DFT results

YZrF7 (P2_1) by r²SCAN → magnetic moment 0.00 μB/atom
Mn3SbN (Pm-3m) by PBE → magnetic moment 0.54 μB/atom
Ca2AlVO5 (Cm) by r2SCAN+U → magnetic moment 0.00 μB/atom
BiPO4 (I4_1/amd) by r2SCAN+rVV10 → magnetic moment 0.00 μB/atom
Cs2PbCrCl6 (C2/c) by r2SCAN+U+rVV10 (remark: the magnetic order is undecided) → magnetic moment 0.40 μB/atom
GeH4 (I4_1) by r2SCAN+rVV10 → magnetic moment 0.00 μB/atom
Na2ZnSn2S6 (C2) by r2SCAN+rVV10 → magnetic moment 0.00 μB/atom
Li6NICl2 (C2/m) by HSE06 → magnetic moment 0.00 μB/atom
Co8Ni3Cu3 (P4/mmm) by r²SCAN (remark: the magnetic order is undecided) → magnetic moment 1.22 μB/atom
NaLi2YP2 (P-3m1) by PBEsol → magnetic moment 0.00 μB/atom
PON (R32) by r²SCAN → magnetic moment 0.00 μB/atom
Ga2(BO3)F3 (R32) by r²SCAN → magnetic moment 0.00 μB/atom
Ca3Pt2Sn3 (P-62m) by r²SCAN → magnetic moment 0.00 μB/atom
CsHg3Cl6 (I4/mmm) by r2SCAN+rVV10 (remark: the magnetic order is undecided) → magnetic moment 0.03 μB/atom
LuBiTa2O8 (C2) by r²SCAN → magnetic moment 0.00 μB/atom
Be3(SO4)2Cl2 (I-42d) by HSE06 → magnetic moment 0.00 μB/atom
LiMgZnVO4 (P41) by r2SCAN+U (remark: the magnetic order is undecided) → magnetic moment 0.25 μB/atom
Ba2Rh4CdGa (P-3m1) by r2SCAN+rVV10 → magnetic moment 0.00 μB/atom
YbCl2 (Pbca) by r²SCAN → magnetic moment 0.00 μB/atom
Ca3Mn2NiSi3 (P4/nmm) by r²SCAN → magnetic moment 0.00 μB/atom
Sb2O3 (Iba2) by r2SCAN+D4 → magnetic moment 0.00 μB/atom
Mn18Al19Si17 (P4mm) by r²SCAN → magnetic moment 0.00 μB/atom
Zr5GeSb3 (Cmcm) by r²SCAN → magnetic moment 0.00 μB/atom
Ba2PuPoO6 (C2/m) by r²SCAN → magnetic moment 0.00 μB/atom